Task: estimate the r²SCAN+U result for dittmarite-type KMnPO4·H2O.
Answer: field gradient Vzz (K) -1.65 ×10²¹ V/m², field gradient's asymmetry (K) 0.10, quadrupole coupling size (K) 2.40 MHz, highest NQR line (K) 1.20 MHz, field gradient Vzz (Mn) -1.42 ×10²¹ V/m² and field gradient's asymmetry (Mn) 0.16

Q: What does r²SCAN give for AgCuAs2O6 [C2/c, #15]?
A: The field gradient Vzz (Ag) is 5.76 ×10²¹ V/m², the field gradient's asymmetry (Ag) is 0.97, the field gradient Vzz (Cu) is -5.80 ×10²¹ V/m², the field gradient's asymmetry (Cu) is 0.10, the quadrupole coupling size (Cu) is 30.9 MHz and the highest NQR line (Cu) is 15.5 MHz.

Q: What does r²SCAN give for Ba4IrAg [C2/c]?
A: The field gradient Vzz (Ag) is -1.23 ×10²¹ V/m² and the field gradient's asymmetry (Ag) is 0.78.

Task: estimate the r²SCAN result for RbLi3Cd4F12 [Im-3, #204].
Answer: field gradient Vzz (Rb) 0.00 ×10²¹ V/m², field gradient Vzz (Li) 0.34 ×10²¹ V/m², field gradient's asymmetry (Li) 0.07, quadrupole coupling size (Li) 0.328 MHz, highest NQR line (Li) 0.164 MHz and field gradient Vzz (Cd) 2.81 ×10²¹ V/m²